* amorphous In-Ga oxide (In:Ga = 2:1), In atom (bonded to 5 O at 2.12 to 2.25 Å), defect-free, quenched sample 3: DFT (r2SCAN) (remark: such values missed their lab check, which had only other elements; a learned potential made the glass; the sign means little, as η is near 1) ¹¹⁵In NQCC (C_Q) -162 MHz, η (EFG) 0.90
* NH2-, OH- and NH-terminated amorphous Si2N2O (1.7, 3.4 and 3.4 per nm², respectively), O atom (in HO2; bonded to O, and to Si of the surface) of the adsorbed product of the step NH2* + H2O2 → OOH* + NH3, coverage 0.85 × 10¹⁴ cm⁻²: r2SCAN on r2SCAN+rVV10 geometries (remark: one small patch, and a learned potential made the glass; the surface is metastable, as it has a lower form; the product may have lower forms) atoms-in-molecules (AIM) charge on O in the ground state -0.83 e
* quartz-type GeO2, Ge-site Y, overall spin moment 2 μB when the defect charge is +1, 1 μB when it is 0: HSE06 + one-dimensional multiphonon theory (remark: it has rearranged away from the named sites; the same atoms are lower as another defect; the spin is unsure; the carrier changes its orbital on the way; a real capture probably passes through an excited state; one vibration describes it poorly; from an extrapolated curve; near or past the s-wave limit, so it only shows fast capture; such values missed their lab check badly, and real capture can be far faster) hole capture cross section by direct multiphonon emission at 300 K for the defect in charge state 0 3e-15 cm², hole capture cross section by direct multiphonon emission at 150 K for the defect in charge state 0 2.7e-15 cm², hole capture cross section by direct multiphonon emission at 450 K for the defect in charge state 0 3.1e-15 cm², hole capture coefficient Cp at 300 K by direct multiphonon capture, initial charge state 0 1.1e-08 cm³/s, activation energy of the hole capture cross section near 300 K for charge state 0 0.00 eV
* bare alpha-Al2O3(0001), ligand transfer O* + TiF4 → O-TiF3* + F*, which hands F to a top Al atom (originally bonded to 3 O), surface unit cell of 1.37 nm²: rev-vdW-DF2//r2SCAN+rVV10 (remark: not checked against measurements) reactant adsorption energy before reaction (negative means binding) -3.98 eV, reaction energy referenced to the separated reactants -4.06 eV
* one Ti atom on free-standing monolayer 1H-MoS2 with one S vacancy in the upper face, at 2% biaxial tension, where it lands from above: r2SCAN+rVV10 Bader charge on the Ti atom 1.19 e, Hirshfeld magnetic moment of Ti 0.00 μB, total magnetic moment 0.0 μB, minimum Ti–Mo separation 2.54 Å, minimum Ti–S separation 2.67 Å
* single Co adatom on In-substituted Al(111) (In in 1/4 of the top layer): transition-state theory on PBEsol with r2SCAN+rVV10's prefactor (remark: not checked against measurements; the adatom is metastable, as it's lower once it enters or rearranges the surface; functionals disagree on its spin; the added element's arrangement is assumed; the prefactor is assumed, and may be tenfold off) rate per path of the adatom exchange mechanism with a surface-layer atom at 25 °C 3.3e+06 s⁻¹, rate per path of the adatom exchange mechanism with a surface-layer atom at 100 °C 5.4e+07 s⁻¹, rate per path of the adatom exchange mechanism with a surface-layer atom at 250 °C 1.3e+09 s⁻¹, rate per path of the adatom exchange mechanism with a surface-layer atom at 400 °C 7.6e+09 s⁻¹
* F/a-SiO2 at 4.1 F atoms nm⁻², C atom (bonded to 3 C and Hf; one of 2 alike) of intact adsorbed Hf(MeCp)2Me(OMe), coverage 0.69 × 10¹⁴ cm⁻²: r2SCAN ΔSCF on r2SCAN+rVV10 geometries (remark: its lab check passed, but had no case like this; one small patch, and a learned potential made the glass; the surface is metastable, as it has a lower form; partly dissociated, with a bond stretched by over 18%) BE(C 1s) relative to E_vac of the surface prior to adsorption (single-line experimental calibration) 290.55 eV
* normal Si-O bond at the orthorhombic Hf0.5Zr0.5O2(100)/amorphous SiO2 interface, 0.1 Å into the amorphous SiO2 from interface 2, total charge 0, reaction: among the atoms of Si-O + H2, a step that breaks Si-O and H-H and forms Zr-O, Si-H and O-H: RPBE (remark: one path at one site in one model; a more direct path may be much lower; not checked against measurements) energy of the transition state with respect to the neutral site plus free H2 2.90 eV
* sublimation 1/4 Zn4(C4H10NO)4(Me)4(s) → ZnC5H13NO(g) (C4H10NO has SMILES CCN([O-])CC), P21/c molecular crystal with 4 formula units in the primitive unit cell: PBE0-D4//rev-vdW-DF2 (remark: the same calculation in rev-vdW-DF2 missed its lab check on differences between like compounds) electronic energy change on sublimation (no vibrational terms) 144.6 kJ/mol, sublimation enthalpy at 298 K, estimated as the static lattice energy magnitude minus 2RT 139.7 kJ/mol
* Pt2Al3 intermetallic (space group P-3m1), freestanding 1.17 nm thick membrane with (10-10) surface orientation, made, 10 atomic layers, Al-terminated on both sides, T = 300 K, transport along [1-210]: PBEsol on rescaled r2SCAN geometries (remark: not checked against measurements) ballistic conductance divided by width (Gb/W) 5.29 G₀/nm, ballistic conductance per unit cross-sectional area 0.352 ×10¹⁵ S/m², per-area ballistic conductance ratio (G/A)/(G/A)_bulk 0.725, fraction of bulk conductivity at the same constant scattering time 0.711
* a Si vacancy near the interface of Si3N4 on Si(001), 9.3 Å into the Si from interface 1, at a site bonded to 4 Si, Fermi level at the VBM of Si, against Si: hybrid DFT (HSE06) (remark: one site in one model; not checked against measurements) formation energy (q = +2) 4.00 eV, formation energy (q = +1) 3.88 eV
* cassiterite (SnO2), Sn-site Rh, charge 0, spin 1/2, about D2h symmetry, nucleus: O with 1 Rh at 1.97 Å and 2 Sn at 2.10 Å, 1.97 Å from the atom with the most spin, mean of 2 alike: PBEsol on HSE06 geometries ¹⁷O isotropic hyperfine coupling constant -4.14 MHz, anisotropic part b of the ¹⁷O hyperfine interaction (A∥ = a_iso + 2b) -17.6 MHz, electric quadrupole interaction constant eQV_zz/h of O-17 5.55 MHz, Voronoi spin population of the atom 0.115 electrons
* amorphous multicomponent oxide with In, Ga and Zn cations in a mole ratio of 10:1:1, O atom (bonded to 2 In, 1 Ga and 1 Zn; 3.88 Å from the defect) at interstitial H (charge -1; as H on metal; nearest metals In at 1.8 Å, Ga at 2.3 Å, In at 2.9 Å, In at 2.9 Å and In at 3.7 Å): DFT (r2SCAN) (remark: such values missed their lab check; a learned potential made the glass; usually not the lowest form at this charge) C_Q (e²qQ/h) of ¹⁷O -3.46 MHz, η (EFG) 0.44
* monoclinic ZrO2 (space group P21/c), Zr-site Au, charge -1, atom: O with 3 Zr at 2.05 to 2.18 Å, 3.0 Å from the defect: PBEsol ΔSCF on r2SCAN geometries (remark: such values missed their lab check) O 1s XPS chemical shift vs. the equivalent site in the defect-free crystal -0.89 eV, O 1s core-level binding energy shift relative to the average over O sites in the perfect crystal -0.67 eV
* amorphous multicomponent oxide with In, Ga and Zn cations in a mole ratio of 3:1:1, O atom (bonded to 3 In and 1 Zn at 2.11 to 2.18 Å), undefected host, quenched structure no. 8: DFT (r2SCAN) (remark: such values missed their lab check; a learned potential made the glass) C_Q (e²qQ/h) of ¹⁷O 1.47 MHz, η (EFG) 0.62
* a-HfO2/a-InGa3Zn2O8 stack, Hf atom (bonded to 6 O at 2.04 to 2.22 Å; 5.2 Å from the defect's centre; at the interface) at an O vacancy with added N (charge +4; spin moment 1 μB; at the interface) in a stack: PBEsol ΔSCF on HSE06 geometries (remark: atoms' shifts narrowly missed their lab check; one small model of the interface; the mean of any spin-split line; includes a wider rearrangement of the stack; atoms move off their sites; the frozen core made Hf's shifts 21% too large in test molecules) Hf 4f core-level shift with respect to the mean binding energy in the interior of a-HfO2 without the defect 0.37 eV
* gas-phase reaction Rh(C2H4)2(acac) + SiH2Cl2 → Rh(SiH2Cl)(C2H4)2(acac)Cl, acac: acetylacetonate: transition-state theory with Eckart tunneling on r2SCAN-D4//ωB97X-D3(BJ) (remark: the same calculation in ωB97M-V missed its lab check on rates; part of the path wasn't followed, so the barrier may be higher; may be far slower at low pressure) log10 rate constant (cm3 molecule-1 s-1, 100 °C, high-P limit) -23.5, log10 rate constant (cm3 molecule-1 s-1, 200 °C, high-P limit) -21.8, log10 rate constant (cm3 molecule-1 s-1, 300 °C, high-P limit) -20.6, log10 rate constant (cm3 molecule-1 s-1, 400 °C, high-P limit) -19.8
* elementary step CH2C(CH2)N* → CH2C(CH)N* + H* on the Al/Cu-terminated η2-CuAl(001) surface, with cell axes ordered b < c < a: harmonic transition-state theory on RPBE//rev-vdW-DF2 log10 k_fwd (s⁻¹) at 200 °C -7.7, log10 k_fwd (s⁻¹) at 300 °C -4.1, log10 k_fwd (s⁻¹) at 400 °C -1.5
* zinc-blende CdTe (space group F-43m), P on Te's site, charge -1, atom: Cd with 1 P at 2.51 Å and 3 Te at 2.90 Å, 2.5 Å from the defect: DFT (r2SCAN) QTAIM atomic charge of Cd in the ground state 0.60 e, change in Cd Bader charge relative to the perfect crystal 0.00 e
* wurtzite Al0.67Sc0.33N(0001) capacitor with short-circuited Ni(111) electrodes, single-domain film of 8 cation layers, minority cations ordered in zigzag chains, sharp interfaces, fcc Ni electrodes strained to the film lattice: r2SCAN+rVV10 (remark: this method missed its lab check; includes any change in the interface's bonding) change in electron Schottky barrier height on polarization reversal (P away from minus toward the electrode) -0.07 eV, screening length λ_eff -0.003 Å
* second transition state in the aqueous cleavage of the Si-O bond of SiF3-OSn(OH)3 (a cluster model of a silicate of Sn) by acid hydrolysis with H3O⁺, 3 further explicit waters, etchant at 1 mol/L, associative path; at this point: 2 H transfers: B3LYP-D4/C-PCM (remark: a structure keeps a stray imaginary mode) internuclear distance of the scissile Si–O bond to the leaving group 1.684 Å, unsigned wavenumber of the imaginary mode 620 cm⁻¹
* gaseous TiH(iPr)3, name: hydridotriisopropyltitanium: r2SCAN-D4//ωB97X-D3(BJ) (remark: not checked against measurements) ionization energy without geometry relaxation 7.75 eV, AIE (cation rearranges) 5.70 eV, vertical first electron affinity 0.20 eV, EA_adiab 0.63 eV, vertical detachment energy of the anion 0.83 eV
* clean Rh(111) surface, surface Rh atom (bonded to 9 Rh, and to W of the adsorbate; 0.1 Å above the adsorbate-free surface's top heavy atom) beside reacted WOCl4 (split into Cl2OW (on Rh) and 2 × Cl (on Rh)), coverage 1.01 × 10¹⁴ cm⁻²: r2SCAN on r2SCAN+rVV10 geometries (remark: other products may be lower) atoms-in-molecules (AIM) charge on Rh in the ground state -0.26 e, Bader charge on core-ionised Rh, counting the hole's positive charge -0.35 e
* the aqueous cleavage of the Si-Si bond of SiH3-SiH3 (a cluster model of silicon) by F⁻, 4 further explicit waters, etchant at 1 mol/L, associative path: LC-ωPBE-D3(BJ)/SMD//B3LYP-D4 (remark: this method missed its lab check; the change with temperature is unreliable; rough, as its top isn't a saddle) log10 of the per-bond transition state theory rate in s⁻¹ at 80 °C in 1 M etchant -3.8
* diamond cubic Si, In–Au defect pair (In(Si)–Au(Si)), charge +1, spin 1/2, about Cs symmetry, nucleus: Si with 4 Si at 2.35 to 2.36 Å, 3.76 Å from the atom with the most spin: r2SCAN on HSE06 geometries Voronoi spin population of the atom 0.021 electrons
* a single Zr adatom on bare GaN(10-10): transition-state theory on rev-vdW-DF2 with r2SCAN+rVV10's prefactor (remark: the same calculation in r2SCAN+rVV10 missed its lab check on barriers; the adatom is metastable, as it's lower once it enters or rearranges the surface; assumes that the spin changes freely along the path) hopping rate per path in the easiest direction at 25 °C 4.5e-15 s⁻¹, hopping rate per path in the easiest direction at 100 °C 1.4e-09 s⁻¹, hopping rate per path in the easiest direction at 250 °C 0.0026 s⁻¹, hopping rate per path in the easiest direction at 400 °C 7.6 s⁻¹
* elementary step AlH(CH3)2* → Al(CH3)2* + H* on Al3Sc(111) (Al/Sc termination, Cl precoverage 8.6 nm⁻²), 1.16 nm² surface supercell: harmonic transition-state theory on optB88-vdW//rev-vdW-DF2 (remark: the same calculation in rev-vdW-DF2 missed its lab check on clean surfaces' barriers; the saddle has no imaginary mode on a rigid slab; the layer rearranges into a higher form than its reference, and a lower one may exist) log10 k_fwd (s⁻¹) at 200 °C 12.1, log10 k_fwd (s⁻¹) at 300 °C 12.2, log10 k_fwd (s⁻¹) at 400 °C 12.2
* beta-Si3N4 (space group P63/m), O on N's site next to Si on N's site, charge -1, spin 1/2, on the N site with 3 Si at a mean 1.74 Å and the N site with 3 Si at a mean 1.74 Å, about C1 symmetry, nucleus: O with 2 Si at 1.59 to 1.66 Å, part of the defect, 2.54 Å from the atom with the most spin: hybrid DFT (HSE06) ¹⁷O isotropic hyperfine coupling constant -54.0 MHz, anisotropic part b of the ¹⁷O hyperfine interaction (A∥ = a_iso + 2b) -7.69 MHz, electric quadrupole interaction constant eQV_zz/h of O-17 -4.55 MHz, quadrupole asymmetry parameter 0.43, Voronoi spin population of the atom 0.072 electrons, s-projected spin magnetization within the atom's PAW sphere 0.006 electrons
* CsCl-type NiAl Σ3 (111)[1-10] symmetric tilt boundary with Sn replacing Ni, 1.76 at/nm² of solute: RPBE (remark: not checked against measurements) segregation energy from the same sort of site in bulk NiAl (negative if bound) at the most stable site -1.23 eV
* C2H5(ad) on Ru(0001) precovered with the same species at an areal density of 4.9 nm⁻², 1.02 nm² surface supercell: rev-vdW-DF2 (remark: the layer has a lower arrangement that the search missed) Bader net charge Q_ads -0.29 e, work function change upon adsorption, ΔΦ -0.04 eV, ω_max of the adsorbate (harmonic) 2991 cm⁻¹
* gas-phase reaction Mo(OH)F5 + H2O → Mo(OH)2F4 + HF: r2SCAN-D4//ωB97X-D3(BJ) (remark: the same calculation in ωB97M-V missed its lab check on transition metals' reaction enthalpies) ΔH_rxn at 298 K 14.4 kJ/mol
* amorphous In-Ga oxide (In:Ga = 1:2), O vacancy holding one H (charge 0; as H on metal; the missing O was bonded to 2 In and 2 Ga; nearest metals Ga at 1.7 Å, Ga at 2.3 Å, In at 2.4 Å, In at 2.6 Å and Ga at 3.6 Å): hybrid DFT (HSE06) (remark: not checked against measurements; a learned potential made the glass; a separate and much higher structure than the next lower charge's; it may ionize in a larger cell) energy relative to the average of the two neighboring charge states (positive if this form is never stable) 2.49 eV